Crystal, Symmetry, Case, Method, Result
TiTe3, P21/m, (100) surface, optB86b-vdW, surface energy 0.31 J/m2
AgPd3S4(100), "Pm-3n, cubic", -, r2SCAN, work function 5.63 eV